DFT results

Compound	Space group	Method	Remark	Enthalpy of mixing ΔH_mix from the Pm end members Sn2Ge5C and Sn2Si5C [meV atom⁻¹]
CGe2Si3Sn2	Pm, No. 6	DFT-HSE06	doubtful: it includes the strain energy of another functional's geometry	-18.95